crystal & symmetry & method & calculated band-gap energy [eV] \\
\hline
indium bismuthide (InBi) & #64 & DFT-HSE06 & 0.00 \\
ScNaB₂O₅ & #14 & DFT-r2SCAN & 5.62 \\